First-principles data

formula  symmetry  case  theory  thermopower at 300 K for electron doping of 10²⁰ cm⁻³ within the constant scattering time approximation [uV/K]  CRTA Seebeck coefficient α at a p-type carrier density of 10²⁰ cm⁻³ and 300 K [uV/K]
Zr₃I₂Br₄  Cm, monoclinic  temperature: 300, doping: 20  a constant relaxation time in r²SCAN with spin-orbit coupling  -194  151
GaGe₂Te  R3m, rhombohedral  temperature: 300, doping: 20  a constant relaxation time in r²SCAN  -69  55
KZn₄AsP₂  R3̄m, rhombohedral  temperature: 300, doping: 20  a constant relaxation time in r²SCAN with spin-orbit coupling  -195  116
Li₄CeSn₂  R3̄m, rhombohedral  temperature: 300, doping: 20  a constant relaxation time in LDA with spin-orbit coupling  230  240